DFT results

Au$_{9}$CuIn$_{2}$ [P4/mmm, tetragonal] by r²SCAN+SOC => density of states N(E) averaged over approximately E$_{F}$ ± 0.4 eV 0.317 states/eV per atom
BaPtP2 [P2/m], Ni substituting for Pt, 1 in 8 by PET-OMat-S (machine-learned potential) => ΔE$_{sub}$ 0.94 eV
Mo$_{6}$C$_{5}$ [C2/m, monoclinic] by r²SCAN => V/N 11.4 Å³ per atom
Sc$_{2}$Ir$_{3}$Rh$_{3}$B$_{4}$ [P2/m, monoclinic], Ru$_\text{Ir}$ defect (site 1 of 2), 1 in every 6 substituted by BEEF-vdW => density of states N(E) averaged over approximately E$_{F}$ ± 0.4 eV 0.385 states/eV per atom, highest spin moment of any atom 0.000 Bohr magnetons
TaGe2 [P6222] by r²SCAN => density of states N(E) averaged over approximately E$_{F}$ ± 0.4 eV 0.299 states/eV per atom
Ca$_{2}$AgGa$_{6}$Sn [P$\bar{4}$m2, tetragonal] by r²SCAN => density of states N(E) averaged over approximately E$_{F}$ ± 0.4 eV 0.222 states/eV per atom
ZrIr$_{2}$In [I4/mmm, tetragonal], (1 0 0) surface plane, 8.6-Å-thick slab by HSE06 => density of states N(E) averaged over approximately E$_{F}$ ± 0.2 eV 0.361 states/eV per atom
SiP, neutral P-on-Si antisite in a sheet, 64-atom cell by HSE06 => calculated max. energy gap near E$_{F}$ 1.968 eV, calculated electronic gap between occupied and empty levels 0.000 eV
In5GaAl2N2P6 [Cm] by PET-OMAD-S (machine-learned potential) => longitudinal wave speed c$_{L}$ in a polycrystal 5.342 km s⁻¹, isotropic aggregate V$_{S}$ 2.840 km s⁻¹, Debye temperature (elastic) 343.4 K
niobium sesquioxide [C2/c, monoclinic], Ta$_\text{Nb}$ defect, 12.5% Ta-doped by r²SCAN+SOC => density of states N(E) averaged over approximately E$_{F}$ ± 0.4 eV 0.239 states/eV per atom
Mg4VO5 [I4/m] by r²SCAN (remark: not the ground state) => CBM effective mass 0.37 m0
nickel carbodiimide [Cmcm, orthorhombic], neutral C$_\text{Ni}$ defect, 32-atom supercell by PBEsol => calculated electronic gap between occupied and empty levels 0.086 eV
Sr$_{4}$Pd$_{8}$In$_{3}$Ga [Fmm2, orthorhombic] by PET-OMat-S (machine-learned potential) => V/N 24.1 Å³ per atom
rutile-type tungsten dioxide, (1 0 1) surface plane, 4.7-Å-thick slab by HSE06 (remark: doubtful) => calculated minimum direct band gap 0.968 eV
La$_{2}$Ir$_{3}$RhSi$_{4}$ [C222, orthorhombic], As$_\text{Si}$ defect (next to 4 Ir and 1 Si), 1 in every 12 substituted by HSE06 => ΔE$_{sub}$ 0.65 eV
hexagonal cadmium selenide, C$_\text{Se}$ defect, 1 in every 18 substituted by r²SCAN => calculated max. energy gap near E$_{F}$ 0.362 eV, calculated electronic gap between occupied and empty levels 0.221 eV [experiment: undoped CdSe (hexagonal, P63mc): band gap = 1.74 eV]